DFT results

1. GdIn2 (#191): HSE06 magnetization M 2.4 μ_B/atom
2. GaCoF6 (R-3), +1.5% uniaxial strain along [0001], other dimensions held: v2-sregTM magnetization M 0.5 μ_B/atom
3. TeI4 (#141): rSCAN reciprocal of the direction-averaged inverse hole effective mass 1.487 m_e
4. C6H8Al2O4 (#2), under uniaxial strain of -1% in the [001] direction: rVV10 unit cell dimension a 5.004 Å, lattice parameter b 5.057 Å, lattice parameter c 8.162 Å, mass density 1.681 g cm⁻³, mean NN distance 1.156 Å, minimum first-shell coordination distance d_min of H 0.979 Å
5. In3Al4AsSb6 (#160): PBEsol mean atomic volume 31 Å³/atom
6. ordered CsZnAs0.5P0.5 (#187): AM05 (remark: doubtful: it includes the strain energy of another functional's geometry) ΔHf -0.4 eV/atom
7. ordered Cs2Cd0.5Zn0.5Sn (#12): HSE06 calculated minimum direct energy gap 0.861 eV
8. MgAg2SiS2TeSe (Cc): PBEsol median optical transition energy 3.348 eV
9. ordered Sn1.5Ge2.5Pb3 (#8): LDA mean density of states in a window of roughly ±0.4 eV centred on EF 0.183 states/eV per atom
10. Hf2ZrSnO8 (P-42m): AM05 threshold energy for strong absorption (10 per micrometer) 4.260 eV, R(589 nm) 16.69 %, RI at 589 nm 2.381, extinction coefficient k at 589 nm 0.000, RI at 193 nm 2.477, extinction coefficient k at 193 nm 1.081
11. PdSe2 (#58): HSE06 mean density of states in a window of roughly ±0.2 eV centred on EF 0.400 states/eV per atom
12. Rb2LiCrI6 (P-3m1): WC magnetization M 0.3 μ_B/atom
13. RbLiPtF6 (P312): SevenNet-0 (machine-learned potential) bulk modulus K 26 GPa
14. wurtzite ZnSe (#186), under uniaxial strain of -3% in the [11-20] direction: Stillinger-Weber (force field) energy relative to the unstrained structure 4.715 meV per atom, uniaxial stress (tension positive) -2.298 GPa
15. LiMgAg2Au3 (#5): r2SCAN mean atomic volume 18 Å³/atom
16. ScMnSnN (#187): HSE06 magnetization M 1.1 μ_B/atom
17. XeC2O4F2 (#12), at 1 GPa: PET-OMat-S+D3(BJ) (machine-learned potential) mean atomic volume 17 Å³/atom
18. C14H14B2N2O12Pt (P-1), at 4.5 GPa: r2SCAN+D3(BJ) unit cell dimension a 3.269 Å, lattice parameter b 9.740 Å, lattice parameter c 12.09 Å, mass density 2.768 g cm⁻³, mean NN distance 1.147 Å, minimum first-shell coordination distance d_min of C 1.075 Å
19. InNbF8 (#38): PET-MAD-S 1.6+D3(BJ) (machine-learned potential) mean atomic volume 12 Å³/atom
20. RhBi2 (#12): PBEsol bulk modulus K 56 GPa
21. MnFe4Co2Pd (#139): rVV10 lowest optical phonon frequency at Γ (imaginary shown as negative) 82.26 cm⁻¹
22. Na3SbF6 (R3): PBEsol calculated minimum direct energy gap 4.164 eV
23. Mg3LaSc2 (#123): WC calculated Eg 0.0 eV
24. Ir3PtCu (#160), at 2.5 GPa: PBEsol unit cell dimension a 2.705 Å, lattice parameter c 32.51 Å, mass density 20.19 g cm⁻³, mean NN distance 2.635 Å
25. Ta3Cu5 (P4/mmm), +2.4% biaxial strain in the (001) plane: MACE-MPA-0 (machine-learned potential) mean atomic volume 14 Å³/atom
26. Al7P2AsSb4 (R3m): PET-MAD-S 1.6 (machine-learned potential) (remark: without LO-TO splitting) highest phonon wavenumber at q = 0 (without LO–TO splitting) 433 cm⁻¹
27. GaBiO2 (#12): PBEsol ΔHf -1.4 eV/atom
28. Sc2Ni6B (#225), under uniaxial strain of +2.4% in the [110] direction: r2SCAN mass density 7.091 g cm⁻³, mean NN distance 2.109 Å, minimum first-shell coordination distance d_min of Sc 2.614 Å, longest Sc–X distance (X = first-shell neighbor) 2.719 Å, ⟨ε⊥⟩ -1.110 %
29. Y6Te2S (C2/m): r2SCAN (remark: doubtful: the cell's symmetry or starting geometry may have kept it from a lower structure) mean density of states in a window of roughly ±0.2 eV centred on EF 1.116 states/eV per atom
30. RuSi2 (#225): r2SCAN mass density 5.834 g cm⁻³, mean NN distance 2.441 Å, unit cell dimension a 5.636 Å, Ru-site bond length averaged over the 8 nearest neighbours 2.441 Å
31. Sr3Sc2O7 (#139), +1.5% biaxial strain parallel to (001), zero out-of-plane strain: MACE-MPA-0 (machine-learned potential) energy relative to the unstrained structure 5.264 meV per atom, direction-averaged in-plane stress σip (positive for tension) 3.648 GPa
32. NiCo2Pd (P3m1): PBEsol mean atomic volume 12 Å³/atom